1. Pb4MnTi3O12 in I4mm: r²SCAN shear elastic modulus 56 GPa, Young's modulus E 139 GPa
2. Ni$_3$ZnAl$_2$ in #123: r²SCAN D$_{calc}$ 7.02 g/cc, decomposition energy ΔE$_d$ (compound minus competing phases) -1 meV per atom, cohesive energy E$_c$ 4.30 eV per atom, N(E$_F$) 0.45 per eV per atom
3. Pt$_{10}$Zn$_7$Ga$_3$ in #25: r²SCAN net magnetization 0.0 μ_B/atom
4. Ca$_2$BeN$_2$ in #139: TASK calculated band gap E$_g$ 2.5 eV
5. FeCoNi4 in C2/m: r²SCAN formation energy from the elements -0.1 eV per atom
6. Bi$_2$Sn$_3$Te$_6$ in #12: r2SCAN+rVV10 net magnetization 0.0 μ_B/atom
7. Sc$_3$P$_2$S in #164, (01$\bar{1}$2) surface: r²SCAN vacuum work function 3.4 eV
8. β-B2O3 in Cmc21, (010) surface: r²SCAN ionisation energy 8.3 eV
9. Ag$_2$CdGeS$_4$ in #111, temperature: 900, bands: hse06, carriers: holes, doping: 19: strained cells' levels (r2SCAN, without spin-orbit coupling) valence-band deformation potential 2.4 eV
10. TaNiGa in #63: r²SCAN D$_{calc}$ 12.42 g/cc, decomposition energy ΔE$_d$ (compound minus competing phases) 10 meV per atom, cohesive energy E$_c$ 5.54 eV per atom, N(E$_F$) 0.58 per eV per atom
11. TlZn2AuTe4 in I-42m: r²SCAN formation energy from the elements -0.3 eV per atom
12. Mg$_2$CdAs$_2$ in #164: r2SCAN+rVV10 net magnetization 0.0 μ_B/atom
13. CuAlAs$_4$ in #76: r²SCAN D$_{calc}$ 4.77 g/cc, decomposition energy ΔE$_d$ (compound minus competing phases) 34 meV per atom, cohesive energy E$_c$ 3.34 eV per atom
14. YMg$_5$Al$_9$C$_{10}$ in #1: G₀W₀@r2SCAN calculated difference between the direct and fundamental G0W0 band gaps without excitonic effects 0.04 eV
15. ScWB4 in Pbam: r²SCAN formation energy from the elements -0.6 eV per atom
16. HgCd$_2$ZnSe$_4$ in #31, temperature: 300: Boltzmann equation in r2SCAN+rVV10 average lattice thermal conductivity at 300 K from the Boltzmann transport equation with r2SCAN 1.19 W m-1 K-1, lattice thermal conductivity along the least conductive direction at 300 K (BTE, r2SCAN) 1.06 W m-1 K-1, anisotropy factor κ$_{lat}$(max)/κ$_{lat}$(min) at T = 300 K from the BTE with the r2SCAN meta-GGA 1.22, mode-averaged phonon linewidth normalized by frequency at 300 K in r2SCAN with van der Waals corrections 3.9 %, wave-like tunneling fraction of the lattice thermal conductivity at 300 K from the Boltzmann transport equation with r2SCAN 10.04 %